Calculated properties

Calculations on the etch step (*O)SiF3 + ClF3(g) → *OClF2 + SiF4(g) (ClF3 breaking the last Si-O back bond; once the site has reacted with 1 HF) on (0001) face of alpha-quartz SiO2 bearing 9.7 geminal silanols per square nanometer (simulation cell of 1.44 nm²) with transition-state theory on HSE06-D3(BJ)//r2SCAN+rVV10 (remark: r2SCAN+rVV10 missed its lab check on barriers; a lower path may exist) yield a log10(r/s⁻¹) for barrier crossing per vacant site from the gas at 1 Torr and 25 °C of -20.3, a log10(r/s⁻¹) for barrier crossing per vacant site from the gas at 1 Torr and 250 °C of -11.8, a log10(r/s⁻¹) for barrier crossing per vacant site from the gas at 1 Torr and 600 °C of -7.1, a log10 of the elementary-step rate constant in s⁻¹ from the adsorbed state at T = 25 °C of -13.9, a log10 of the elementary-step rate constant in s⁻¹ from the adsorbed state at T = 250 °C of -3.5 and a log10 of the elementary-step rate constant in s⁻¹ from the adsorbed state at T = 600 °C of 2.0.
Calculations on the etch step (*Ge)SiH3 + H2O(g) → *GeH + SiH3(OH)(g) (H2O breaking the last Si-Ge back bond) on Ge(111) with a monolayer of H (one on each outermost Ge atom) (simulation cell of 1.25 nm²) with transition-state theory on HSE06-D3(BJ)//r2SCAN+rVV10 (remark: r2SCAN+rVV10 missed its lab check on barriers) yield a log10(r/s⁻¹) for barrier crossing per vacant site from the gas at 1 Torr and 25 °C of -19.1, a log10(r/s⁻¹) for barrier crossing per vacant site from the gas at 1 Torr and 250 °C of -10.4 and a log10(r/s⁻¹) for barrier crossing per vacant site from the gas at 1 Torr and 600 °C of -5.6.
With transition-state theory on r2SCAN+rVV10, we obtain for the etch step (*Si)(*SiH)Si(OH)2 + HF(g) → (*SiH)SiF(OH)2 + *SiH (HF breaking the Si-Si back bond; once the site has reacted with 1 H2O) on Si(110) with a monolayer of H (one on each outermost Si atom) (simulation cell of 1.25 nm²) (remark: this method missed its lab check on barriers) a log10(r/s⁻¹) for barrier crossing per vacant site from the gas at 1 Torr and 25 °C of -13.0, a log10(r/s⁻¹) for barrier crossing per vacant site from the gas at 1 Torr and 250 °C of -6.0, a log10(r/s⁻¹) for barrier crossing per vacant site from the gas at 1 Torr and 600 °C of -2.3, a log10 of the elementary-step rate constant in s⁻¹ from the adsorbed state at T = 25 °C of -11.8, a log10 of the elementary-step rate constant in s⁻¹ from the adsorbed state at T = 250 °C of -1.1 and a log10 of the elementary-step rate constant in s⁻¹ from the adsorbed state at T = 600 °C of 4.6.
With transition-state theory on r2SCAN+rVV10, we obtain for the reaction N-Zr(NH2)2(NMe2)* + NH3 → N-Zr(NH2)3* + HNMe2 (co-reactant's ligand exchange; following N-H* + Zr(NMe2)4 → N-Zr(NMe2)3* + HNMe2 and then N-Zr(NMe2)3* + NH3 → N-Zr(NH2)(NMe2)2* + HNMe2 and then N-Zr(NH2)(NMe2)2* + NH3 → N-Zr(NH2)2(NMe2)* + HNMe2; the grafted Zr is bonded to one N, one NH and one NH2 of the surface) on β-Si3N4(0001) surface with 6.0 NH2/nm² and 6.0 NH/nm² (in-plane supercell area of 1.50 nm²) (remark: this method missed its lab check on barriers; the products lie above the transition state) a log10(r/s⁻¹) per free site from the gas at 1 Torr and 100 °C of 1.0, a log10(r/s⁻¹) per free site from the gas at 1 Torr and 200 °C of 1.2, a log10(r/s⁻¹) per free site from the gas at 1 Torr and 300 °C of 1.3, a log10(r/s⁻¹) per free site from the gas at 1 Torr and 400 °C of 1.5, a log10 surface reaction rate constant (s⁻¹, from the adsorbed state, 100 °C) of 3.3 and a log10 surface reaction rate constant (s⁻¹, from the adsorbed state, 200 °C) of 5.3.
With transition-state theory on HSE06-D3(BJ)//r2SCAN+rVV10 with a ωB97M-V cluster correction, we obtain for the etch step (*Ge)(*Si)(*SiF)GeF + HF(g) → (*Ge)(*SiF)GeF2 + *SiH (HF breaking the Ge-Si back bond) on Si0.5Ge0.5(100)-2×1 with one F saturating the dangling bond of each dimer atom (Ge with F at 1.75 Å, Si at 2.40 and 2.47 Å and Ge at 2.44 Å in the initial state, 2.40 Å bond ruptured, 1.22 nm² per cell) (remark: r2SCAN+rVV10 missed its lab check on barriers; one random arrangement of the alloy) a log10(r/s⁻¹) for barrier crossing per vacant site from the gas at 1 Torr and 25 °C of -22.3, a log10(r/s⁻¹) for barrier crossing per vacant site from the gas at 1 Torr and 250 °C of -11.5, a log10(r/s⁻¹) for barrier crossing per vacant site from the gas at 1 Torr and 600 °C of -5.7, a log10 of the elementary-step rate constant in s⁻¹ from the adsorbed state at T = 25 °C of -20.2, a log10 of the elementary-step rate constant in s⁻¹ from the adsorbed state at T = 250 °C of -6.1 and a log10 of the elementary-step rate constant in s⁻¹ from the adsorbed state at T = 600 °C of 1.4.
Calculations on the etch step (*C)2Si(OH)2 + H2O(g) → (*C)Si(OH)3 + *CH (H2O breaking the Si-C back bond; once the site has reacted with 1 H2O) on SiC (4H polytype, (0001) surface, each top Si singly H-terminated) (simulation cell of 0.98 nm²) with transition-state theory on r2SCAN+rVV10 (remark: this method missed its lab check on barriers; on the hexagonally stacked one of this polytype's two terraces) yield a log10(r/s⁻¹) for barrier crossing per vacant site from the gas at 1 Torr and 25 °C of -29.4, a log10(r/s⁻¹) for barrier crossing per vacant site from the gas at 1 Torr and 250 °C of -16.2, a log10(r/s⁻¹) for barrier crossing per vacant site from the gas at 1 Torr and 600 °C of -9.1, a log10 of the elementary-step rate constant in s⁻¹ from the adsorbed state at T = 25 °C of -25.7, a log10 of the elementary-step rate constant in s⁻¹ from the adsorbed state at T = 250 °C of -10.0 and a log10 of the elementary-step rate constant in s⁻¹ from the adsorbed state at T = 600 °C of -1.6.
Calculations on the ligand transfer F* + SiCl3(CH3) → Cl* + SiFCl2(CH3), which hands Cl to a top La atom (originally bonded to 9 F) on LaF3(0001) (surface area of 1.33 nm² per cell) with transition-state theory on rev-vdW-DF2//r2SCAN+rVV10 (remark: r2SCAN+rVV10 missed its lab check on barriers; other bonds change too) yield a log10(rate/s⁻¹) per free site, from the gas at 1 Torr and 150 °C of 1.9, a log10(rate/s⁻¹) per free site, from the gas at 1 Torr and 250 °C of 1.6 and a log10(rate/s⁻¹) per free site, from the gas at 1 Torr and 350 °C of 1.5.